Compound  Space group  System  Functional  Remark  Result
WRu  Pm-3m, #221  cell parameters taken from TiRu  LDA  doubtful  maximum atom-resolved spin moment 0.000 μ_B
CsCl-type CoSi  Pm-3m  -0.75% biaxial strain in the (001) plane  r2SCAN  -  maximum atom-resolved spin moment 0.956 μ_B; elastic strain energy 1.456 meV per atom; average in-plane stress (tensile positive) -2.473 GPa
Mn₂RhIn  F-43m, #216  -  PBEsol  not the ground state  maximum atom-resolved spin moment 3.589 μ_B
Mn₂CoAl  F-43m, #216  +4.5% [110]/[001] shear strain  WC  doubtful: the run may have ended in a false, metastable or unconverged electronic or spin state  maximum atom-resolved spin moment 3.169 μ_B
EuMnSbF  Pmmn  at 1.5 GPa  PBEsol  -  maximum atom-resolved spin moment 6.652 μ_B
RhO₂F₆  P-1, #2  at a pressure of 8 GPa  r2SCAN+D3(BJ)  -  maximum atom-resolved spin moment 1.202 μ_B
Mn₃ZnS₂Te₂  R3m, #160  cell parameters taken from Cd₃ZnS₂Te₂  LDA  -  maximum atom-resolved spin moment 4.868 μ_B
MnPtS4  P-1  -  LDA  -  maximum atom-resolved spin moment 2.886 μ_B